Calculated properties

1. In3Au7Pd8 (#65): vdW-DF-cx calculated electronic band gap 0.00 eV
2. GaCo5Sb2 (0001) (#186), slab: large: r2SCAN meta-GGA COOH adsorption energy (r2SCAN) -0.24 eV, HCOO adsorption energy (r2SCAN) -0.40 eV, r2SCAN adsorption energy difference (COOH minus HCOO) 0.16 eV
3. ScNi3 (Pmc21), (021) surface: r2SCAN meta-GGA surface energy per unit area 2.04 J m-2
4. Zr2KN3 (#164): HSE06 hybrid DFT magnetic moment 0.00 μB/atom
5. HfNTe (#129): r2SCAN meta-GGA magnetic moment 0.00 μB/atom
6. KNdTeSe (R3m), (10-17) surface: r2SCAN+rVV10 surface energy per unit area 0.49 J m-2
7. Ir2Rh5Ta4Hf2Sb7 (#1): r2SCAN meta-GGA calculated electronic band gap 1.30 eV
8. Ca2NF (101) (#62): r2SCAN meta-GGA r2SCAN-calculated energy of nondissociative adsorption of CH4 -0.16 eV
9. LiBa2IrO6 (Fm-3m): r2SCAN meta-GGA magnetic moment 0.00 μB/atom
10. Nb2W4Ni6P11S2 (R3m), no spin: r2SCAN meta-GGA formation energy from the elements -0.63 eV atom⁻¹
11. Bi2MnGd (#129): r2SCAN meta-GGA maximum on-site magnetic moment 7.18 μ_B, volume magnetization μ0M 0.00 T, unsigned degree of spin polarisation at EF 0.00 %, energy advantage of parallel spin alignment over the best alternative arrangement -58 meV per magnetic atom
12. Sc3Zr4Ir4Cu3Sn3Sb4 (C2), (11-2) surface: r2SCAN meta-GGA (remark: may be polar) surface energy per unit area 1.70 J m-2
13. MgInO5P (#58): r2SCAN+rVV10 magnetic moment 0.00 μB/atom
14. B3AsP2 (010) (#36): r2SCAN+rVV10 surface energy per unit area 1.67 J m-2
15. Pd36B7 (C2): r2SCAN meta-GGA modulus of rigidity (G) 37 GPa, tensile modulus 104 GPa
16. frankdicksonite (BaF2): r2SCAN meta-GGA magnetic moment 0.00 μB/atom
17. ErCs3As2 (#72): HSE06 hybrid DFT (remark: 4f levels left out) calculated direct band gap 1.19 eV, calculated band-gap energy (incl. SOC) 1.18 eV
18. ReMoTlO7 (150) (#36): r2SCAN+U+rVV10 (remark: perhaps lowered by a distortion) surface energy per unit area 0.55 J m-2
19. V4CsC4 (#65): r2SCAN meta-GGA atomic volume 15.1 Å^3/atom
20. In8Sc7SrTe16 (#12): r2SCAN meta-GGA formation energy from the elements -1.01 eV atom⁻¹
21. Sr2Y3O3N2 (I4/mmm): r2SCAN+rVV10 surface energy for the energetically favored orientation and termination 0.33 J m-2, electron work function for the energetically most favorable surface orientation and termination 3.25 eV
22. Hg2PtPd (#63): r2SCAN meta-GGA formation energy from the elements -0.08 eV atom⁻¹
23. Ga3Zr (#139), hydrogen interstitial: r2SCAN meta-GGA binding energy of a single interstitial H atom -0.72 eV, relaxation volume Ω_rel of an interstitial hydrogen atom 4.5 Å^3, change in total magnetic moment of the cell on adding one H atom 0.00 μ_B
24. Sc9Al4N6 (C2/m): r2SCAN meta-GGA atomic volume 14.2 Å^3/atom